Computed values

When a H(i)-Si(Hf) pair in tetragonal HfSiO4 in I41/amd, no. 141 (charge +1, C1 symmetry) is calculated with PBEsol at r2SCAN's lattice, the bond length r(H–O) in the defect centre is 1.033 Å and the H···O distance from the defect H atom to the nearest acceptor it points toward is 1.609 Å.

We ran scalar-relativistic LDA on the isolated neutral Ni–Cu diatomic system (lowest electronic state found, relative to the separate atoms) (remark: not checked against measurements) and found that its pair potential V(r) at r = 0.25 Å is 8527.2 eV, its pair potential V(r) at r = 0.3 Å is 5519.2 eV, its pair potential V(r) at r = 0.35 Å is 3779.8 eV, its pair potential V(r) at r = 0.4 Å is 2566.1 eV, its pair potential V(r) at r = 0.45 Å is 1753.0 eV and its pair potential V(r) at r = 0.5 Å is 1228.2 eV.

When [CoF3(H2O)3] + F⁻ = [CoF4(H2O)2]⁻ + H2O in water is calculated with r2SCAN-D4/SMD//B3LYP-D4 with no outer waters (remark: the same calculation in ωB97M-V/SMD missed its lab check; the method's mean absolute error on like measurements is 8.8 log units), the lg K for complex formation at 25 °C is 13.4.

When h-BN-like Al0.75Sc0.25N with 2.08% Gd substitution on the cation sublattice, layers constrained to be planar (stress-free, one quasi-random Al35Sc12GdN48 cell) is calculated with PBEsol (remark: not checked against measurements), the a is 3.418 Å and the lattice constant c is 4.263 Å.

When interstitial Al in α-Al2O3 in R-3c (charge +3) is calculated with r2SCAN, the Q_Al (Bader, single atom at r = 0.0 Å from the defect centre) is 2.48 e, the average partial charge from Bader analysis of 6 oxygen atoms 1.9 Å away from the defect center is -1.69 e, the average partial charge from Bader analysis of 2 aluminum atoms 2.3 Å away from the defect center is 2.49 e, the average partial charge from Bader analysis of 6 aluminum atoms 2.8 Å away from the defect center is 2.51 e and the Q_O (Bader, single atom at r = 3.3 Å from the defect centre) is -1.67 e.

We ran PBE0-D4//rev-vdW-DF2 on solid Ga2(dmae)2(Me)4 (molecular crystal, space group Pna21, hypothetical packing copied from the In analogue) (remark: the same calculation in rev-vdW-DF2 missed its lab check on differences between like compounds; melting and decomposition are ignored; this method overstates metal-organics' vapor pressures, on average over tenfold) and found that its log10(p_vap/Pa) at 25 °C is -0.2, its log10(p_vap/Pa) at 50 °C is 1.2, its log10(p_vap/Pa) at 100 °C is 3.4, its log10(p_vap/Pa) at 150 °C is 5.0 and its T_sub(P_vap = 1 Torr) is 343 K.

We ran HSE06 on r2SCAN geometries on an O atom (neighbours In at 2.10 Å (which has 5 O), In at 2.12 Å (6 O), In at 2.12 Å (5 O); 2.23 Å from the defect) at an O vacancy (charge +2; the missing O was bonded to 3 In; nearest metals In at 2.2 Å, In at 2.2 Å, In at 2.7 Å, In at 3.4 Å and In at 3.6 Å) in amorphous mixed oxide of indium, gallium and zinc in the atomic proportions 3:1:1 (remark: such values missed their lab check; a learned potential made the glass; includes a lasting rearrangement of the glass) and found that its ¹⁷O NMR quadrupolar coupling parameter C_Q is 5.73 MHz and its quadrupolar asymmetry parameter ηQ is 0.25.

When the gas-phase reaction ZnH(NMe2) → Zn(NMe2) + H is calculated with a collision-limit estimate on PBE0-D3(BJ) (remark: not checked against measurements), the upper bound on log10(k∞/s⁻¹) at 200 °C is -19.1, the upper bound on log10(k∞/s⁻¹) at 300 °C is -12.8 and the upper bound on log10(k∞/s⁻¹) at 400 °C is -8.4.